Computed values

ωB97X-D3(BJ) gives gaseous TaO(NH2)⁻ (doublet, anion of: amidooxotantalum) a R_Ta–O of 1.743 Å, a R_Ta–N of 2.023 Å and a N–Ta–O interatomic angle of 122 degrees. B3LYP-D4/C-PCM predicts that the first intermediate in the aqueous cleavage of the Ta-O bond of TaO(OH)2-OTaO(OH)2 (a cluster model of Ta2O5) by two HF (3 further explicit waters, etchant at 1 mol/L, its parts already together, a path on which the metal first binds the new group; at this point: with the bond whole and a new group other than water on the metal) has an interatomic distance r(Ta-O) for the bond to the departing group of 1.956 Å, an interatomic distance between Ta and F in the new bond of 1.967 Å and an angle between the newly formed bond and the leaving-group bond of 88 degrees. ωB97X-D3(BJ) gives gaseous TaOF2⁻ (singlet, anion of: difluorooxotantalum) a R_Ta–O of 1.736 Å, a Ta–F interatomic distance (central atom to ligand) of 1.923 Å, a F–Ta–F angle of 133 degrees and a F–Ta–O interatomic angle of 114 degrees. ωB97X-D3(BJ) predicts that gaseous TaOBr (name: bromooxotantalum) (remark: a ground state's spin is unsure) has a R_Ta–O of 1.700 Å, a R_Ta–Br of 2.453 Å and a Br–Ta–O interatomic angle of 118 degrees. ωB97X-D3(BJ) predicts that gaseous TaO(NH2)2⁻ (singlet, anion of: diamidooxotantalum) has a R_Ta–O of 1.739 Å, a Ta–N interatomic distance (central atom to ligand) of 2.029 Å, a N–Ta–N angle of 137 degrees and a N–Ta–O interatomic angle of 111 degrees. B3LYP-D4/C-PCM gives the transition state in the aqueous cleavage of the Ta-O bond of TaO(OH)2-OTaO(OH)2 (a cluster model of Ta2O5) by water (helped by NH3) (3 further explicit waters, etchant at 1 mol/L, hydrolysis; at this point: Ta-O breaks) an interatomic distance r(Ta-O) for the bond to the departing group of 3.264 Å and a magnitude of the unstable-mode frequency of 45 cm^-1. B3LYP-D4/C-PCM gives the transition state in the aqueous cleavage of the Ta-O bond of TaO(OH)2-OTaO(OH)2 (a cluster model of Ta2O5) by acid hydrolysis with H3O⁺ (2 further explicit waters, etchant at 1 mol/L, hydrolysis; at this point: Ta-O breaks) an interatomic distance r(Ta-O) for the bond to the departing group of 3.321 Å and a magnitude of the unstable-mode frequency of 59 cm^-1. B3LYP-D4/C-PCM gives transition state 2 for aqueous-phase rupture of the Ta–O bond by HF plus H3O⁺ in a TaO(OH)2-OTaO(OH)2 cluster representing Ta2O5 (3 further explicit waters, etchant at 1 mol/L, its parts already together, a path on which the metal first binds the new group; at this point: 2 H transfers) an interatomic distance r(Ta-O) for the bond to the departing group of 2.021 Å and a magnitude of the unstable-mode frequency of 685 cm^-1. ωB97X-D3(BJ) predicts that gaseous TaO2F⁻ (doublet, anion of: fluorodioxotantalum) has a Ta–O interatomic distance (central atom to ligand) of 1.768 Å, a R_Ta–F of 1.953 Å, a F–Ta–O interatomic angle of 116 degrees and an O–Ta–O angle of 112 degrees.